crystal, symmetry, system, method, remark, result
monoclinic BiSbTe3, "P2/m, No. 10", "barium atom occupying an antimony lattice site, ordered phase of the alloy, optimal growth conditions for incorporation, chemical potentials of -4.34 eV (Ba) and -0.33 eV (Sb) relative to their elemental references", r2SCAN+rVV10 with HSE06 band edges + a hydrogenic model with r2SCAN's band mass, an unsure finite-size correction; not checked against measurements, formation energy at the VBM for charge state 0 1.14 eV
normal spinel MgAl2O4, -, "nickel interstitial defect, optimal growth conditions for doping, Ni at 0 eV on a chemical-potential scale where the pure element is 0", r2SCAN with HSE06 band edges, a lower state may be missing; not checked against measurements, formation energy at the VBM for charge state +2 -2.64 eV; formation energy at the VBM for charge state +1 1.44 eV; formation energy at the VBM for charge state 0 6.37 eV; formation energy at the VBM for charge state -1 13.88 eV; formation energy at the VBM for charge state -2 20.47 eV; formation energy with the Fermi level at midgap 4.54 eV
rock-salt PbSe, "Fm-3m, No. 225", "zirconium atom occupying a lead lattice site, dopant-favourable growth limit, (Δμ_Zr, Δμ_Pb) = (-2.05, 0) eV with respect to the elements", r2SCAN+rVV10 with HSE06 band edges + a hydrogenic model with r2SCAN's band mass, not checked against measurements, formation energy at the VBM for charge state +1 -0.29 eV; formation energy at the VBM for charge state 0 0.42 eV
ScAl7N8, Cm, "Ag on Al's site, an ordered alloy, on the 2a site with 4 N neighbours at a mean 1.91 Å, in the growth that favours it most, with chemical potentials relative to the elements of 0 eV for Ag and -2.23 eV for Al", r2SCAN with HSE06 band edges, the host itself is unstable; the chemical potentials are unsure; an unsure finite-size correction; not checked against measurements, formation energy at the VBM for charge state +4 4.27 eV